Crystal  Symmetry  System  Functional  Result
magnesite (MgCO3)  R-3c  -0.5% biaxial strain in the (0001) plane  DFT-PBEsol  strain normal to the (0001) plane 0.415 %
LaAuGe  P63mc  at 1 GPa  DFT (r2SCAN)  change in volume -1.223 %